Computed values

## Al₀.₈Sm₀.₂O₁.₅ in contact with GaN
r²SCAN with hybrid band edges results
remark: a learned potential made the glass; 4f levels left out
barrier height for holes going from GaN to Al₀.₈Sm₀.₂O₁.₅: 1.394 eV

## crystalline Al₃Hf on Al₂O₃, interfacial oxygen 2 nm⁻²
r²SCAN with HSE06 band edges results
remark: a learned potential made the glass; doubtful
Schottky barrier Φp: 4.925 eV